DFT results

a-InGaZnO4 at a low density of 5.24 g/cm³, Ga atom (bonded to 4 O; 3.77 Å from the defect) at an O vacancy (charge +2; the missing O was bonded to 2 Ga and 1 Zn; nearest metals Ga at 1.8 Å, Ga at 2.0 Å, Zn at 2.3 Å, Zn at 3.0 Å and Zn at 3.7 Å)
functional: LAK on r²SCAN geometries
remark: such values missed their lab check; a learned potential made the glass; includes a lasting rearrangement of the glass
quadrupole coupling C_Q of ⁷¹Ga: -18.0 MHz

In-Ga-Zn oxide (amorphous, 4:2:3 metal atomic ratio), Ga atom (bonded to 4 O; 3.96 Å from the defect) at interstitial H (charge -1; as H on metal; nearest metals In at 1.9 Å, In at 2.1 Å, In at 3.0 Å, Zn at 3.3 Å and Ga at 3.6 Å)
functional: LAK on r²SCAN geometries
remark: such values missed their lab check; a learned potential made the glass; usually not the lowest form at this charge
quadrupole coupling C_Q of ⁷¹Ga: -15.0 MHz

In-Ga-Zn oxide (amorphous, 1:3:2 metal atomic ratio), Ga atom (bonded to 5 O; 3.97 Å from the defect) at interstitial H (charge +1; as a hydroxyl; nearest metals Zn at 2.4 Å, Zn at 2.5 Å, Ga at 2.6 Å, Zn at 2.7 Å and In at 2.7 Å)
functional: LAK on r²SCAN geometries
remark: such values missed their lab check; a learned potential made the glass
quadrupole coupling C_Q of ⁷¹Ga: 12.5 MHz

amorphous Ga-Zn oxide (Ga:Zn = 2:1), Ga atom (bonded to 4 O; 3.78 Å from the defect) at interstitial H (charge -1; as a hydroxyl; nearest metals Ga at 2.5 Å, Ga at 2.5 Å, Zn at 2.9 Å, Ga at 3.0 Å and Ga at 3.2 Å)
functional: LAK on r²SCAN geometries
remark: such values missed their lab check; a learned potential made the glass; metals trap two of the electrons, and in HSE06 such forms are almost never as stable as charge +1; includes a lasting rearrangement of the glass
quadrupole coupling C_Q of ⁷¹Ga: 24.7 MHz

amorphous In-Ga-Zn oxide (In:Ga:Zn = 1:1:4), Ga atom (bonded to 4 O; 3.26 Å from the defect) at interstitial H (charge -1; as a hydroxyl; nearest metals Zn at 2.4 Å, Zn at 2.5 Å, Ga at 2.5 Å, Ga at 2.8 Å and In at 3.2 Å)
functional: HSE06 on r²SCAN geometries
remark: such values missed their lab check; a learned potential made the glass; it may ionize in a larger cell; metals trap two of the electrons, and in HSE06 such forms are almost never as stable as charge +1; includes a lasting rearrangement of the glass
quadrupole coupling C_Q of ⁷¹Ga: -10.0 MHz

amorphous Ga2O3, Ga atom (bonded to 5 O at 1.84 to 2.11 Å), sample 3, generated by quenching, no defect introduced
functional: r²SCAN
remark: such values missed their lab check; a learned potential made the glass
quadrupole coupling C_Q of ⁷¹Ga: -13.3 MHz
field-gradient asymmetry η: 0.89

In-Ga-Zn oxide (amorphous, 1:1:2 metal atomic ratio), Ga atom (bonded to 4 O at 1.81 to 1.90 Å), sample 2, generated by quenching, no defect introduced
functional: r²SCAN
remark: such values missed their lab check; a learned potential made the glass
quadrupole coupling C_Q of ⁷¹Ga: -23.2 MHz
field-gradient asymmetry η: 0.35

amorphous In-Ga oxide (In:Ga = 1:1), Ga atom (neighbours O at 1.81, 1.87, 1.99 and 2.08 Å; H at 1.59 Å; nearest metal Ga at 3.04 Å; 1.58 Å from the defect) at an O vacancy holding one H (charge -1; as H on metal; the missing O was bonded to 3 In and 1 Ga; nearest metals Ga at 1.7 Å, In at 1.8 Å, In at 2.5 Å, Ga at 3.6 Å and Ga at 3.7 Å)
functional: LAK on r²SCAN geometries
remark: such values missed their lab check; a learned potential made the glass; metals trap two of the electrons, and in HSE06 such forms are almost never as stable as charge +1; the sign means little, as η is near 1
quadrupole coupling C_Q of ⁷¹Ga: 15.8 MHz
field-gradient asymmetry η: 0.90